At the PBE0-D3(BJ)//ωB97X-D3(BJ) level, the gas-phase dissociative electron attachment e⁻ + ZnEt(NHMe) → ZnEt + NHMe⁻ (remark: not checked against measurements) shows a thermochemical threshold energy at 0 K of 2.75 eV.
At the r²SCAN+rVV10 level, the reaction Ru(chd)(CO)3 → Ru(chd)(CO)2* + CO* (Ru(chd)(CO)3 = tricarbonyl(1,3-cyclohexadiene)ruthenium) at a full inhibitor layer of butylphosphonic acid (bound by BuPO3H2 → PC4H10O3* + ½ H2; 5.6 per nm²), less one molecule per cell, on clean TiN(100) (1.78 nm² cell) (remark: not checked against measurements; from a constrained structure, not a true saddle) shows a transition-state energy (relative to the separated reactants) of 3.65 eV, an activation barrier (from the adsorbed state) of 4.23 eV and a shift of the transition-state energy by the inhibitor (inhibited less uninhibited surface, each at its best site) of 4.57 eV.
At the r²SCAN+rVV10 level, a surface Rh atom (bonded to 9 Rh, and to Se of the adsorbate; 0.1 Å above the adsorbate-free surface's top heavy atom) beside intact adsorbed H2Se on clean Rh(111) (coverage 1.01 per nm²) (remark: at best metastable, as a reacted form is lower) shows a shortest bond length Rh-Rh of 2.70 Å, a longest bond length Rh-Rh of 2.73 Å and a bond length Rh-Se (to the adsorbate) of 2.40 Å.
According to r²SCAN+rVV10, Ru_1 on Ir(110) (remark: this method missed its lab check on metal adatoms; the program warned about an electronic state; functionals disagree on its spin; the slab's magnetism may be an artefact) has an adsorption energy from the free atom (negative if bound) of -6.147 eV.
According to ωB97X-D3(BJ), gaseous GeF3Cl (name: chlorotrifluorogermane) has a zero-point energy of 0.241 eV, a lowest harmonic wavenumber of 170 cm-1 and a highest harmonic wavenumber of 782 cm-1.
According to r²SCAN, the F<sub>O</sub>-N<sub>O</sub> associate in wurtzite ZnO in P6<sub>3</sub>mc, hexagonal (in its lowest form at each charge) (remark: not checked against measurements) has a relaxation volume (charge +1, Fermi level at the valence band top) of 6.1 Å³, a relaxation volume (charge +1, Fermi level at the conduction band bottom) of 7.7 Å³, a slope of the formation energy with tensile biaxial strain in the (001) plane (charge +1, Fermi level at the valence band top) of -49 meV/%, a slope of the formation energy with tensile strain under uniaxial stress along [100] (charge +1, Fermi level at the valence band top, minimum over orientations) of -26 meV/% and a slope of the formation energy with tensile strain under uniaxial stress along [100] (charge +1, Fermi level at the valence band top, maximum over orientations) of 14 meV/%.
At the LAK ΔSCF on r²SCAN geometries level, a Ga atom (neighbours O at 1.85, 1.91, 1.93, 1.95 and 1.96 Å; nearest metal Ga at 2.94 Å; 2.54 Å from the defect) at interstitial H (charge +1; as a hydroxyl; nearest metals Ga at 2.5 Å, Ga at 2.6 Å, In at 2.7 Å, In at 3.0 Å and In at 3.0 Å) in amorphous In-Ga oxide (In:Ga = 1:1) (remark: not checked against measurements; a learned potential made the glass; without the cell's charged background, about 0.2 eV higher per unit of positive charge) shows a core-level Ga 2p binding-energy shift (relative to its element's mean in the defect-free film) of -0.19 eV.
According to ωB97M-V//ωB97X-D3(BJ), gaseous B(OH2) (name: aquaboron) (remark: not checked against measurements) has an anion vertical detachment energy (the anion is in loosely held pieces) of 2.81 eV.
According to r²SCAN+rVV10, the reaction O-H* + (O)2Zr(NMe2)2* → (O)3Zr(NMe2)* + HNMe2 (later ligand exchange; following O-H* + Zr(NMe2)4 → O-Zr(NMe2)3* + HNMe2 and then O-H* + O-Zr(NMe2)3* → (O)2Zr(NMe2)2* + HNMe2; the grafted Zr is bonded to two O of the surface) on amorphous SiO<sub>2</sub> with 4.1 OH groups per square nanometer (1.45 nm² cell) (remark: this method missed its lab check on barriers; may be largely strain; no saddle was found; one patch of a glass that a learned potential made) has an activation barrier (from the start of the path) of 0.00 eV and an overall barrier (largest rise from any state to a later one, desorption included) of 1.05 eV.
At the HSE06 on r²SCAN geometries level, an O atom (bonded to 2 In and 2 Zn at 1.91 to 2.50 Å) in non-crystalline In–Ga–Zn oxide with [In]:[Ga]:[Zn] = 5:1:3 (defect-free, quenched sample 4) (remark: such values missed their lab check; a learned potential made the glass) shows a quadrupole coupling C_Q of ¹⁷O of -2.67 MHz.
At the optB88-vdW//rev-vdW-DF2 level, NH<sub>2</sub>* ⟶ NH* + H* at the Si-terminated (011) facet of IrSi (lattice constants b < a < c) (remark: not checked against measurements) shows a reaction energy (each species adsorbed separately) of 1.19 eV.
According to a collision-limit estimate on CCSD(T)//PBE0-D3(BJ), the gas-phase reaction GeMe3(nBu) → GeMe3 + nBu (remark: not checked against measurements) has a log10 of an upper bound on the high-pressure rate constant in s⁻¹ (200 °C) of -16.4, a log10 of an upper bound on the high-pressure rate constant in s⁻¹ (300 °C) of -10.0 and a log10 of an upper bound on the high-pressure rate constant in s⁻¹ (400 °C) of -5.5.